DFT results

AgAl4Ge2Y(10-10) surface (R-3m, #166), slab thickness = 3.6 Å
functional: hybrid DFT (HSE06)
remark: doubtful: it includes the strain energy of another functional's geometry
surface energy γ: 1.2 J/m^2

Mg2Si(311) surface (Fm-3m, #225), slab thickness = 17.2 Å
functional: rSCAN
remark: doubtful: it includes the strain energy of another functional's geometry
surface energy γ: 1.3 J/m^2

AgIrMoW(100) surface (Pmma, #51), slab thickness = 8.9 Å
functional: DFT (LDA)
remark: doubtful: it includes the strain energy of another functional's geometry
surface energy γ: 2.6 J/m^2

O3TiTl2(100) surface (Pnma, #62), slab thickness = 6.3 Å
functional: DFT (r2SCAN)
surface energy γ: 0.3 J/m^2